Simulation summary

Calculations on an O atom (in a molecule with no bond to the surface; bonded to C; one of 6 alike) of intact adsorbed Mo(CO)6 on amorphous InGaZnO₄ surface at a coverage of 6.9 OH per nm² (at a coverage of 0.86/nm²) with r2SCAN+rVV10 (remark: one small patch, and a learned potential made the glass; the surface is metastable, as it has a lower form) yield an O-C bond distance of 1.14 Å and a Δz above the uppermost heavy atom of the adsorbate-free surface of 2.7 Å.
With r2SCAN+rVV10, we obtain for an O atom (bonded to C, and to Al of the surface) of intact adsorbed acetic acid on hydroxylated α-Al2O3(0001), with 5.1 terminal OH and 5.1 bridging OH per nm² (coverage 0.73 per nm²) (remark: a bond of the surface opens) an O-C bond distance of 1.26 Å, an O(adsorbate)-Al(surface) bond distance of 1.92 Å and a Δz above the uppermost heavy atom of the adsorbate-free surface of -0.1 Å.
With r2SCAN+rVV10, we obtain for an O atom (bonded to C and Ti, and to Cu of the surface; one of 3 alike) of intact adsorbed Ti(OiPr)4 on adsorbate-free Cu(111) (at a coverage of 0.67/nm²) an O-C bond distance of 1.44 Å, an O-Ti bond distance of 1.84 Å, an O(adsorbate)-Cu(surface) bond distance of 2.22 Å and a Δz above the uppermost heavy atom of the adsorbate-free surface of 2.3 Å.
With r2SCAN+rVV10, we obtain for an O atom (bonded to C, and to In of the surface) of intact adsorbed acetic acid on bare bixbyite In2O3(111) (coverage 0.56 per nm²) (remark: at best metastable, as a reacted form is lower) an O-C bond distance of 1.36 Å, an O(adsorbate)-In(surface) bond distance of 2.09 Å and a Δz above the uppermost heavy atom of the adsorbate-free surface of 0.9 Å.
Calculations on an O atom (in C9H21O3Ti; bonded to C and Ti, and to Hf of the surface; one of 2 alike) of the adsorbed product of the step Ti(OiPr)4 → Ti(OiPr)3* + OiPr* on bare m-HfO₂(-111) surface (at a coverage of 0.76/nm²) with r2SCAN+rVV10 (remark: the product may have lower forms) yield an O-C bond distance of 1.45 Å, an O-Ti bond distance of 1.88 Å, an O(adsorbate)-Hf(surface) bond distance of 2.25 Å and a Δz above the uppermost heavy atom of the adsorbate-free surface of 1.1 Å.
With r2SCAN+rVV10, we obtain for an O atom (in C2H7O2Si; bonded to C and Si; accepting an H bond from O) of the adsorbed product of the step O-SiMe(OMe)2* + H2O → O-SiMe(OH)(OMe)* + MeOH (earlier: SiMe(OMe)3 binds at O-H and loses OMe as MeOH) on amorphous SiO₂ surface at a coverage of 4.1 OH per nm² (at a coverage of 0.69/nm²) (remark: one small patch, and a learned potential made the glass; the surface is metastable, as it has a lower form; the product may have lower forms) an O-C bond distance of 1.43 Å, an O-Si bond distance of 1.66 Å, a hydrogen-bond distance to the H of the donor O–H group of 1.67 Å and a Δz above the uppermost heavy atom of the adsorbate-free surface of 0.1 Å.
With r2SCAN+rVV10, we obtain for an O atom (in C9H21O3Ti; bonded to C and Ti) of the adsorbed product of the step Ti(OiPr)4 → Ti(OiPr)3* + OiPr* on ZnO(10-10) (wurtzite, clean surface) (at a coverage of 0.75/nm²) (remark: the product may have lower forms) an O-C bond distance of 1.42 Å, an O-Ti bond distance of 1.77 Å and a Δz above the uppermost heavy atom of the adsorbate-free surface of 2.6 Å.
Calculations on an O atom (bonded to C and Al, and to Ga of the surface) of intact adsorbed AlMe2(OiPr) on bare, unpassivated (10-10) GaN (at a coverage of 1.01/nm²) with r2SCAN+rVV10 (remark: at best metastable, as a reacted form is lower) yield an O-C bond distance of 1.46 Å, an O-Al bond distance of 1.86 Å, an O(adsorbate)-Ga(surface) bond distance of 1.93 Å and a Δz above the uppermost heavy atom of the adsorbate-free surface of 1.7 Å.
With r2SCAN+rVV10, we obtain for an O atom (in C13H17HfO; bonded to C and Hf, and to Mo of the surface) of reacted Hf(MeCp)2Me(OMe) (split into C13H17HfO (on Mo and O) and CH3 (on Mo)) on Mo(110) with one threefold-site O atom per two top-layer Mo atoms (2×1 periodicity) (at a coverage of 0.55/nm²) (remark: other products may be lower) an O-C bond distance of 1.42 Å, an O-Hf bond distance of 2.07 Å, an O(adsorbate)-Mo(surface) bond distance of 2.34 Å and a Δz above the uppermost heavy atom of the adsorbate-free surface of 1.3 Å.
With r2SCAN+rVV10, we obtain for an O atom (in C9H21O3Ti; bonded to C and Ti; accepting an H bond from N; one of 3 alike) of the adsorbed product of the step N-H* + Ti(OiPr)4 → N-Ti(OiPr)3* + iPrOH on (111)-oriented TiN with one NH on every N site of the next growth layer (at a coverage of 1.08/nm²) (remark: an idealized termination; the product may have lower forms) an O-C bond distance of 1.41 Å, an O-Ti bond distance of 1.83 Å, a hydrogen-bond distance to the H of the donor N–H group of 1.99 Å and a Δz above the uppermost heavy atom of the adsorbate-free surface of 2.6 Å.
With r2SCAN+rVV10, we obtain for an O atom (in CHO; bonded to C, and to Si of the surface) of reacted HCOOH (split into OH (on Si) and CHO (on N and Si)) on bare β-Si3N4(0001) (coverage 0.67 per nm²) (remark: the surface is metastable, as it has a lower form; other products may be lower) an O-C bond distance of 1.28 Å, an O(adsorbate)-Si(surface) bond distance of 1.73 Å and a Δz above the uppermost heavy atom of the adsorbate-free surface of 0.9 Å.
With r2SCAN+rVV10, we obtain for an O atom (in C4H10AlO; bonded to C and Al; accepting an H bond from O) of the adsorbed product of the step O-H* + AlMe2(OiPr) → O-AlMe(OiPr)* + CH4 on surface-hydroxylated anatase TiO₂(001) (4.7 OH_t/nm²) (at a coverage of 0.78/nm²) (remark: the real surface's full reconstruction is left out; the product may have lower forms) an O-C bond distance of 1.45 Å, an O-Al bond distance of 1.77 Å, a hydrogen-bond distance to the H of the donor O–H group of 1.33 Å and a Δz above the uppermost heavy atom of the adsorbate-free surface of 1.3 Å.
Calculations on an O atom (bonded to C, and to 3 Co of the surface) of intact adsorbed butanal on adsorbate-free Co(0001) (at a coverage of 1.19/nm²) with r2SCAN+rVV10 yield an O-C bond distance of 1.37 Å, a minimum O–Co bond distance to the substrate of 2.00 Å, a max. O-Co bond length (adsorbate-substrate) of 2.07 Å and a Δz above the uppermost heavy atom of the adsorbate-free surface of 1.5 Å.